compound  symmetry  case  experiment  theory  remark  result
PtS  P42/mmc  -  a = 3.47, c = 6.11 Å (cooperite, 298 K, X-ray diffraction), density 10.25 g/cm³ (tetragonal, 298 K)  PBEsol  -  lattice parameter a 3.473 angstrom; unit-cell parameter c 6.069 angstrom; crystallographic density D_x 10.30 g/cc; ⟨d_NN⟩ 2.306 angstrom
lutetium (Lu)  P6₃/mmc  ε_[0001] = +2%, uniaxial  -  PBE+SOC  -  D(E) averaged from about 0.2 eV below to about 0.2 eV above E_F 1.693 states/eV per atom; mean carrier speed at the Fermi energy 2.978 10⁵ m/s
B2 RuAl  Pm-3m  +2.4% biaxial strain in the (001) plane  -  SevenNet-0 (machine-learned potential)  without LO-TO splitting  highest optical phonon frequency at Γ 169 cm-1
K₄I₃F  Pm-3m  -  -  PBEsol  -  V/N 39.3 Å^3/atom
TaNb₂ intermetallic  I4/mmm  -  -  PBE  -  C13 140.7 GPa; C33 262.5 GPa; C44 38.16 GPa; Poisson's ratio from the Hill-averaged bulk and shear moduli 0.381; aggregate compressional wave velocity V_P 4.652 km/s; v_t (polycrystal) 2.040 km/s
wurtzite AlP  P63mc  -  AlP (F-43m): smallest direct gap 3.6 eV (298 K)  PBE  -  calculated lowest direct band-gap energy E_dir 2.353 eV
BAlSb₂  R3m  -  -  PBEsol  -  θ_D from elastic constants 323.4 K
γ-MoC  P-6m2  -  MoC (hexagonal): resistivity 50 μΩ cm; MoC (phase not stated): electron–phonon coupling constant 0.67  r2SCAN  -  ρ_ab (phonon-limited, 300 K) 7.824 μΩ-cm; phonon resistivity ρ_ph parallel to c at T = 300 K 9.989 μΩ-cm; λ 0.182; conduction-electron mean free path at 300 K 22.67 nm